DFT results

DFT-PBEsol run on NbN, (10-10) film, about 10 Å thick, with Zr for the outermost Nb finished: mean distance to the nearest neighbour = 2.166 Å, height between the outermost atoms = 9.197 Å, distance from a replaced site to the nearest atom of the rest of the film = 2.164 Å
DFT-PBEsol run on FeB (Pnma, no. 62), (001) surface plane, 7.9 Å thin film finished: mean distance to the nearest neighbour = 1.904 Å, distance between the film's outermost nuclei = 6.922 Å, shortest distance between two atoms = 1.675 Å